Simulation summary

compound & symmetry & system & theory & result \\
\hline
ThNCl & P4/nmm & temperature: 300 & self-consistent phonons (a learned potential corrected by r2SCAN, on DFT's structure as the potential relaxed it when warm) & minimum static SCPH frequency in the supercell at 300 K with a machine-learned potential corrected to r2SCAN 29 1/cm; static frequency of the softest cell-doubling mode at 300 K (SCPH, r2SCAN-corrected potential) 29 1/cm; static-limit frequency of the softest q = 0 optical phonon at 300 K from SCPH with a machine-learned force field corrected to r²SCAN 91 1/cm; static ω of the lowest optical phonon at Γ (if polar, T = 300 K, SCPH, r²SCAN-corrected ML potential) 91 1/cm; degree of anharmonicity at 300 K with zero-point vibrations included (SCPH, ML potential corrected to r2SCAN) 0.18; equilibrium volume at 300 K (SCPH, r2SCAN-corrected MLIP) 19.79 Å^3/atom \\
MgGeTeO6 & P42nm & - & DD-r2SCANH with spin-orbit coupling & offset of the lowest direct gap above the band gap computed with DD-r²SCANH 0.00 eV \\
Sr7SiN6 & Pbcn & - & HSE06 & calculated electronic band gap 2.20 eV \\
kesterite Ag2ZnGeS4 & I-4 & - & AMSET without the carriers' screening of phonons (r2SCAN's bands fitted to HSE06's, with spin-orbit coupling) & relative contribution of polar optical phonons to hole scattering in the pure crystal at 600 K 86 %; AMSET peak σS² along the most favorable axis divided by σS² along the least favorable axis at equal p-type doping and 600 K 1.6; doping-optimised p-type AMSET power factor along the most favourable axis at 600 K 13.4 μW/(cm K²); AMSET electrical conductivity at 600 K for a hole concentration of 10¹⁹ cm⁻³ 6 S/cm; AMSET-calculated mobility at 600 K for a hole concentration of 10¹⁹ cm⁻³ 4 cm² V⁻¹ s⁻¹ \\